Within DFT (r2SCAN), the (V_Zn + V_Zn) complex in zinc-blende ZnSe (charge -2, atom: Zn with 3 Se at 2.37 to 2.40 Å, 4.3 Å from the defect) is found to have a Bader charge of Zn (ground state) of 0.77 e and a change in the Bader charge of Zn (from the perfect crystal) of -0.03 e.

The point defect Zn_Si in RhSi (Pnma, #62) was studied in DFT (r2SCAN), where its Bader charge of Zn equals 0.40 e, its magnetic moment of Zn equals 0 μB, its relaxation volume equals 1.7 Å³, its shortest Zn-Rh distance equals 2.48 Å and its shortest Zn-Si distance equals 2.65 Å.

A surface Zn atom (bonded to 4 O; 1.3 Å below the adsorbate-free surface's top heavy atom) beside the adsorbed product of the step OH* + N2H4 → NHNH2* + H2O on hydroxylated wurtzite ZnO(0001) (5.6 bridging OH/nm²) (adsorbate coverage of 0.92 per nm²) was studied in r2SCAN on r2SCAN+rVV10 geometries (remark: the slab has an unscreened polarization field; the product may have lower forms), where its Bader charge of Zn (ground state) equals 1.29 e and its Bader charge of Zn (with the core hole, counting its charge) equals 1.84 e.

Zn on Al's site at the intrinsic stacking fault on (111) in AlN (F-43m) (charge -1) was studied in r2SCAN (VASP), where its Bader charge of Zn (on the site nearest the fault plane) equals 1.1 e, its shortest Zn-N distance (on the site nearest the fault plane) equals 2.004 Å, its displacement of Zn off its site (on the site nearest the fault plane) equals 0.03 Å, its Bader charge of Zn (far from the fault) equals 1.1 e, its shortest Zn-N distance (far from the fault) equals 2.016 Å and its displacement of Zn off its site (far from the fault) equals 0.01 Å.

Within DFT (r2SCAN), an extra Zn atom in amorphous HfO2 (charge +2, mean over cells) (remark: a learned potential made the glass) is found to have a Bader charge of Zn (at the transition state of migration) of 1.28 e, a net spin moment (at the transition state of migration) of 0.0 μB, a distance from Zn to its nearest atom (at the transition state of migration) of 1.84 Å and a strain energy of the glass (at the transition state of migration) of 3.47 eV.

The (Zn_Ga + In_Ga) complex in wurtzite GaN (P6_3mc, #186) (charge -1, atom: Zn with 4 N at 2.00 to 2.02 Å, part of the defect) was studied in DFT (r2SCAN), where its Bader charge of Zn (ground state) equals 1.10 e.

Zn_i migration in TiB2 (P6/mmm, #191) was studied in DFT (r2SCAN), where its Bader charge of Zn (in the lowest state) equals -0.34 e, its magnetic moment of Zn (in the lowest state) equals 0 μB, its relaxation volume (in the lowest state) equals 19.1 Å³, its shortest Zn-B distance (in the lowest state) equals 1.92 Å and its shortest Zn-Ti distance (in the lowest state) equals 2.43 Å.